Within DFT (PBE), lanthanum aluminum oxide (LaAlO3) in No. 140 is found to have an a-axis length of 5.390 Å, a c-axis length of 7.674 Å, a crystal density of 6.372 g/cm3 and an average nearest-neighbor distance of 2.043 Å. As measured, LaAlO3 (rhombohedral perovskite, R-3c) has a density of 6.51 g/cm³.